Simulation summary

According to r2SCAN+rVV10, Ta1 Ti2 (space group Fd3̄m) (remark: doubtful: it includes the strain energy of another functional's geometry) has a formation energy of 0.2 eV/atom.
According to DFT (r2SCAN), C1 In1 Mo1 Nb1 (space group P3̄m1) has a formation energy of -0.3 eV/atom.